DFT results

- Ti4CAs3 in P63/mmc: r²SCAN volume 15.3 Å³ per atom
- CaNi2F6 in P-31m: r2SCAN+U volume 12.7 Å³ per atom